First-principles data

Ga<sub>2</sub>Ir [Cmcm, orthorhombic]; r2SCAN+rVV10; ratio of the two largest principal plasma energies (smaller/larger): 0.40; planar-surface α<sub>s</sub>: 52 %; visible light transmittance of a film 10 nm thick: 31 %; Q<sub>LSP</sub> (−ε′/ε″) at 633 nm: 0.00; optical reflectivity at a wavelength of 633 nm: 42 %; polarization-dependent reflectance difference (633 nm): 2 points
BiThSb [P4/nmm, tetragonal]; r2SCAN; ratio of the two largest principal plasma energies (smaller/larger): 1; planar-surface α<sub>s</sub>: 48 %; Q<sub>LSP</sub> (−ε′/ε″) at 1550 nm: 0.50; optical reflectivity at a wavelength of 1550 nm: 66 %; polarization-dependent reflectance difference (1550 nm): 30 points